Computed values

SrAgAl2Si (Imm2), (010) surface, 6.6 Å film | HSE12s (remark: doubtful: it includes the strain energy of another functional's geometry) | surface energy σ 0.9 J/m²
hexagonal UHg$_{2}$ (#191), (10$\bar{1}$1) facet, 9.8 Å thick | rVV10 (remark: doubtful: it includes the strain energy of another functional's geometry) | surface energy σ 1.1 J/m²
tetragonal Ta$_{3}$Au$_{2}$ (#139), (001) facet, 7.6 Å thick | r2SCAN+SOC | surface energy σ 1.9 J/m²
Ba3CaMg (Cmcm), (010) surface, 12.1 Å film | PBEsol | surface energy σ 0.3 J/m²
Au2In2Bi (Cmc21), (100) surface, 8.6 Å film | PBEsol+D3(BJ) (remark: doubtful: it includes the strain energy of another functional's geometry) | surface energy σ 1.2 J/m²
orthorhombic Mn$_{2}$Pt$_{6}$Ni (#69), (001) facet, 17.4 Å thick | MACE-MPA-0 (machine-learned potential) (remark: not the ground state) | surface energy σ 1.9 J/m²
hexagonal Nb$_{4}$SnC$_{2}$S (#187), (11$\bar{2}$0) facet, 8.1 Å thick | r2SCAN | surface energy σ 2.1 J/m²
α-GaBr$_{2}$, (001) facet, 5.0 Å thick | SevenNet-0 (machine-learned potential) | surface energy σ 0.0 J/m²
orthorhombic PBr$_{5}$ (#57), (010) facet, 8.8 Å thick | r2SCAN (remark: doubtful: it includes the strain energy of another functional's geometry) | surface energy σ 0.1 J/m²
Zr3CAs (Cmcm), (110) surface, 13.3 Å film | r2SCAN+rVV10 | surface energy σ 2.5 J/m²
orthorhombic SrNbO$_{3}$ (#62), (100) facet, 8.5 Å thick | PBEsol | surface energy σ 1.4 J/m²
Sr2NH (R-3m), (11-20) surface, 13.2 Å film | HSE06 | surface energy σ 0.9 J/m²